As₂Se₃ (amorphous), reaction As-As + H2O → As-OH + H-As of one molecule with one As-As bond, at one 2.57 Å bond picked for a low transition state and for a low product, with the attacked As bonded to 2 Se and 1 As, and the leaving As to 2 Se and 1 As at angles of 97° and 98° to the bond | PBE0-D3(BJ) on r2SCAN+rVV10 geometries (remark: a learned potential made the glass) | calculated gap of the cell at Γ (before the molecule comes) 2.62 eV | calculated gap of the cell at Γ (with the molecule beside it, before it reacts) 2.56 eV | calculated gap of the cell at Γ (in the product) 2.63 eV
polar orthorhombic (Pca21) ZrO₂ with Ti on 6.25% of the cation sites, (111) layer biaxially strained by +2%, one Zr₃₀Ti₂O₆₄ quasirandom cell, no configurational averaging | r2SCAN+rVV10 | mean Bader charge of Ti 2.35 e | mean Bader charge of Zr 2.69 e | mean Bader charge of O -1.34 e
Si0.5Ge0.5(100)-(2×1), with one Cl on each dimer atom, recoil ejection of Cl from the surface, kick along the outward normal to the Cl atom, which has 1 Cl-Si bond to the surface and lies 0.11 Å below the highest atom, 1.22 nm² cell at 0 K | r2SCAN molecular dynamics (remark: not checked against measurements; from the kinematics of one elastic head-on hit from behind, so not a sputtering threshold) | minimum He ion energy to give the threshold recoil 14.1 eV | minimum Ne ion energy to give the threshold recoil 5.56 eV | minimum Ar ion energy to give the threshold recoil 5.16 eV | minimum Kr ion energy to give the threshold recoil 6.15 eV | minimum Xe ion energy to give the threshold recoil 7.68 eV | minimum electron energy to give the threshold recoil 77.2 keV
a-GaZnO (Ga:Zn = 1:2), Ga atom (neighbours O at 1.79, 1.83 and 1.88 Å; nearest metal Zn at 3.03 Å; 1.58 Å from the defect) with the most spin in its sphere at an O vacancy (charge +1; the missing O was bonded to 1 Ga and 3 Zn; nearest metals Ga at 1.6 Å, Zn at 2.0 Å, Zn at 2.2 Å, Zn at 2.3 Å and Zn at 3.2 Å) | LAK on r2SCAN geometries (remark: not checked against measurements; a learned potential made the glass; the isotropic part lacks core polarization; this form is never the stable one in HSE06) | isotropic ⁶⁹Ga hyperfine coupling 1732 MHz | principal ⁶⁹Ga hyperfine value (smallest in size) 1656 MHz | principal ⁶⁹Ga hyperfine value (middle in size) 1657 MHz | principal ⁶⁹Ga hyperfine value (largest in size) 1884 MHz
low-density amorphous InGaZnO₄ (5.24 g/cm³), O atom (bonded to 1 In and 2 Ga; 3.34 Å from the defect) at an O vacancy (charge 0; the missing O was bonded to 2 Ga and 1 Zn; nearest metals Zn at 1.5 Å, Ga at 1.5 Å, Ga at 2.6 Å, In at 3.3 Å and In at 3.8 Å) | r²SCAN (remark: such values missed their lab check; a learned potential made the glass; includes a lasting rearrangement of the glass) | quadrupole coupling C_Q of ¹⁷O 3.84 MHz | field-gradient asymmetry η 0.79
electron-impact cracking of CH₂Cl gas to CH₂⁺ + Cl + 2e⁻ | PBE0-D3(BJ)//ωB97X-D3(BJ) (remark: not checked against measurements) | thermochemical threshold energy at 0 K 14.60 eV
Al [Fm3̄m, cubic], under (110)[001] shear, all other stress components relaxed | r²SCAN | strain normal to the plane (at 1.4% shear strain) 0.0 % | strain normal to the plane (at 3.5% shear strain) 0.0 % | strain normal to the plane (at 7% shear strain) 0.2 % | strain normal to the plane (at 10.5% shear strain) 0.4 % | strain normal to the plane (at 14% shear strain) 0.6 % | strain normal to the plane (at 17.5% shear strain) 0.8 %
amorphous In-Ga-Zn-O (In:Ga:Zn = 2:1:3), O atom (neighbours Ga at 1.85 Å (which has 3 O), Zn at 1.90 Å (3 O), Zn at 1.97 Å (4 O); 3.13 Å from the defect) at an O vacancy (charge +1; the missing O was bonded to 1 Ga and 2 Zn; nearest metals Ga at 1.7 Å, Zn at 2.0 Å, Zn at 2.1 Å, Zn at 3.0 Å and Ga at 3.5 Å) | r²SCAN (remark: a learned potential made the glass; this form is never the stable one in HSE06) | net s spin on the atom (in its PAW sphere) 0.004 electrons | net p spin on the atom (in its PAW sphere) 0.059 electrons
WSi₂ [I4/mmm, tetragonal], C11b, uniaxial tension along [001] superimposed on a constant 8 GPa hydrostatic pressure, remaining stresses relaxed, stress and strain zeroed at the hydrostatic state | RPBE (remark: past the first instability in r2SCAN) | true tensile stress (at 25% tensile strain) 38.2 GPa
lanthanum-doped wurtzite Ga₀.₇₅Sc₀.₂₅N (4.17% of cation sites), σ = 0, monodomain, single SQS configuration, Ga₃₄Sc₁₂La₂N₄₈ | r2SCAN+rVV10 (remark: this method missed its lab check) | piezoelectric constant d33 10.6 pm/V | piezoelectric constant d31 -4.3 pm/V | piezoelectric constant d15 -4.6 pm/V | piezoelectric constant d33,f of a clamped film (along c) 6.57 pm/V
dissociative attachment process e + AlH₂I → I + AlH₂⁻ in the gas phase | B2GP-PLYP-D3(BJ)//ωB97X-D3(BJ) (remark: not checked against measurements) | thermochemical threshold energy at 0 K 2.68 eV
the reaction BH* → B* + H* on Ir(211) precovered with 14.6 F per nm², 1.09 nm² cell | optB88-vdW//rev-vdW-DF2 (remark: the same calculation in rev-vdW-DF2 missed its lab check on clean surfaces' barriers; the layer has a lower arrangement that the search missed; the layer rearranges into a lower form than its reference; the clean surface's value is doubtful; the top lies below the separated reactants or products) | energy of the transition state less that on the clean surface, both relative to the gas 1.56 eV
clean Si(111)-2×2 with adatoms, reaction SiH3Cl(g) → SiH2Cl* + H* (dissociative adsorption; SiH2Cl goes to the Si rest atom and H to the Si adatom) at an adatom and the nearest rest atom (bare Si and bare Si), 1.54 nm² supercell | transition-state theory on r2SCAN+rVV10 (remark: this method missed its lab check on barriers) | log10 of the rate constant of crossing the barrier in s⁻¹ (from the adsorbed state, 800 °C) 8.9 | log10 of the rate constant of crossing the barrier in s⁻¹ (from the adsorbed state, 1000 °C) 9.2
ferroelectric orthorhombic HfO₂, migration of the Si interstitial, path: the lowest for long-range travel along one line, charge +4 | r²SCAN (remark: a rival form or path lies close; not checked against measurements) | migration volume (positive if pressure raises the barrier) -2.8 Å³ | slope of the migration barrier with tensile biaxial strain in the (001) plane 165 meV/% | slope of the migration barrier with tensile strain under uniaxial stress along [100] 95 meV/%
interstitial F in amorphous In-Ga-Zn oxide (In:Ga:Zn = 1:4:1), at a site where it rests at charge -1 as a fluoride ion, with F bonded to Ga at 1.91 Å, Ga at 2.09 Å, Fermi level at the conduction band minimum, against ½F2 | DD-PBE0 (remark: a learned potential made the glass; not checked against measurements; one site in one model) | formation energy (charge -1) -4.04 eV
Mn5Si3-type Zr₅Si₃ [P6₃/mcm, hexagonal], structure optimized with r2SCAN | LAK | mean Fermi velocity 4.23 ×10⁵ m/s